Q: What does DFT-r2SCAN give for Pt5TiSi [Cm]?
A: The magnetic moment is 0.00 Bohr magnetons per atom.